## trigonal H2NiO2 (P-3m1), sheet, 2 layers
LDA results
net magnetic moment μ: 0.40 μB/atom

## Mg3Pr (Fm-3m)
PBE results
remark: not the ground state
net magnetic moment μ: 0.61 μB/atom